At the r2SCAN level, Rh3Sn (space group I4/mmm) shows a total spin mag. moment incl. SO coupling of 0.84 μB per formula unit.
According to r2SCAN+U, Ca₃Mn₂Si₄O₁₄ (space group C2/c) has an electron effective mass of 12.00 m0.
At the r2SCAN shifted to the HSE06 gap level, AgAuO₂ (space group Pmna) shows a refractive index n along [100] at λ = 589 nm of 3.34, a refractive index nb at 589 nm of 3.23 and a nc(589 nm) of 3.02.
At the r2SCAN level, Y3MgAgAu2Cd2 (space group Amm2) shows a λ at the reflectance dip of 720 nm and a R at the reflectance dip of 56 %.
At the r2SCAN level, hexagonal WO₃ (space group P6/mmm) shows a K0 of 194 GPa. In experiments on WO3 (P21/c), the bulk modulus is 27 GPa.
According to r2SCAN, Sr3Ca12Al (space group P4/mmm) has a modulus of elasticity in shear of 10.1 GPa, an E-modulus of 25.4 GPa, a Poisson ratio (ν) of 0.26, a ρ of 1.89 g/cm³, a bulk modulus of 17.5 GPa and a universal anisotropy index A^U of 2.3.
At the r2SCAN level, Mg₂Hf₄Zr (space group Cmmm) shows a magnitude of CQ(Zr) of 14.7 MHz and a highest nuclear quadrupole resonance frequency of zirconium of 4.38 MHz.
At the r2SCAN+rVV10 level, C19H12Cl2N2O4 (space group P-1) shows a n(N 2p) per atom summed over filled states of 2.6, a VBM-referenced center of mass of the occupied N 2p partial DOS of -5.77 eV, a n(Cl 3p) per atom summed over filled states of 5.1 and a VBM-referenced center of mass of the occupied Cl 3p partial DOS of -3.35 eV.
At the r2SCAN level, CaMg₁₂ (space group I4/mmm) shows a mean Bader atomic volume of calcium of 17.9 Å3 and a mean Bader atomic volume of magnesium of 18.2 Å3.
According to HSE06, Li₆VO₅Cl (space group F4̄3m) has a theoretical energy band gap of 5.02 eV.
At the r2SCAN level, TlNdAg₂S₃ (space group Pnma) shows a m*h,b of 0.70 m0, a mh* along a of 1.5 m0 and a m*h,∥c of 2.4 m0.
According to r2SCAN, Ta₆VMo₅ (space group Immm) has a mean Bader atomic volume of tantalum of 16.0 Å3, a mean Bader atomic volume of vanadium of 12.4 Å3 and a mean Bader atomic volume of molybdenum of 18.1 Å3.